Computed values

Crystal & Space group & Functional & V/N [A^3/atom] \\
\hline
Mg$_2$Ni$_3$Ge & R$\bar{3}$m & DFT-r2SCAN & 13 \\